First-principles data

Formula & Symmetry & System & Method & Remark & Result \\
\hline
LaCuPb & P6_3mc & - & vdW-DF-cx & - & density of states within about 0.2 eV of the Fermi energy 0.218 states/eV per atom \\
ordered ScBiTe0.5Se0.5 & P4mm & biaxial ε∥ = -1%, (100) plane & HSE06 & - & density of states within about 0.2 eV of the Fermi energy 0.092 states/eV per atom; strain-induced change in total energy 1.718 meV/atom; mean biaxial stress (tension positive) -1.014 GPa \\
MoPt3Cu2 & P4/mmm & biaxial ε∥ = +1%, (001) plane & SCAN & - & density of states within about 0.2 eV of the Fermi energy 0.574 states/eV per atom \\
YNi2Mg3 & P6/mmm & - & LDA & - & density of states within about 0.2 eV of the Fermi energy 0.608 states/eV per atom \\
ScTaC2 & Pmmn & -1% uniaxial strain parallel to [100] & PBEsol & - & density of states within about 0.2 eV of the Fermi energy 0.146 states/eV per atom; strain-induced change in total energy 1.666 meV/atom; applied uniaxial stress (σ > 0 for tension) -4.492 GPa \\
Cr3Al2C2 & Cmmm & - & r2SCAN & not the ground state & density of states within about 0.2 eV of the Fermi energy 0.508 states/eV per atom; degree of spin polarisation around EF 4.38 %; maximum local spin moment 2.640 μB \\
NbTi2Si2C5 & P3m1 & - & revTPSS & - & density of states within about 0.2 eV of the Fermi energy 0.369 states/eV per atom \\
BaScGeF & P4/nmm & on the lattice of BaAlGeF & SCAN & - & density of states within about 0.2 eV of the Fermi energy 0.367 states/eV per atom \\